Computed values

We ran SevenNet-l3i5+D3(BJ) (machine-learned potential) on orthorhombic Sn3Ge3N8 (Imm2, no. 44) and found that its bulk modulus is 190 GPa.